Formula	System	Functional	Remark	TS energy relative to separated reactants [eV]	Activation barrier from the adsorbed state [eV]	Adsorbed-product state energy with respect to the isolated reactants [eV]	Overall energy change of reaction from isolated reactants to isolated products [eV]
amorphous Si3N4 film surface with NH2 and NH site densities of 4.3 and 4.3 nm⁻², respectively	reaction [C11H19O2]* + Mo(CO)6 → [C11H19O2]Mo(CO)5* + CO at a full inhibitor layer of 2,2,6,6-tetramethyl-3,5-heptanedione (enol) (bound by Hthd + NH2* → C11H19O2* + NH3; 1.7 per nm²), 1.16 nm² cell	rev-vdW-DF2//r²SCAN+rVV10	not checked against measurements; its edge-sharing tetrahedra may be unusually reactive; one patch of a glass that a learned potential made; the slab has a lower form	1.66	2.01	1.26	1.28